Simulation summary

| Formula | Case | Method | Remark | Result |
|---|---|---|---|---|
| a-SiO2 with a surface OH coverage of 4.1 per nm² | reaction [C2F3O2]* + HfCl4 → Cl* + [C2F3O2]HfCl3 at a full inhibitor layer of CF3COOH (bound by CF3COOH + OH* → C2O2F3* + H2O; 3.4 per nm²), 1.45 nm² cell | r2SCAN+rVV10 | an unconfirmed saddle; one patch of a glass that a learned potential made; the slab has a lower form | reacting Hf-O distance at the transition state 2.35 Å; reacting Cl-Si distance at the transition state 2.18 Å; reacting Hf-Cl distance at the transition state 2.64 Å; reacting O-Si distance at the transition state 2.07 Å |
| bare W(110) surface | reaction Hf(OiPr)4 → Hf(OiPr)3* + OiPr* (Hf(OiPr)4 = tetraisopropoxohafnium) at a full inhibitor layer of butanethiol (bound by BuSH → C4H9* + S* + ½ H2; 2.7 per nm²), 1.48 nm² cell | r2SCAN+rVV10 | an unconfirmed saddle; the inhibitors move aside, over an unknown barrier | reacting Hf-O distance at the transition state 3.15 Å; reacting Hf-W distance at the transition state 4.13 Å; reacting O-W distance at the transition state 1.99 Å |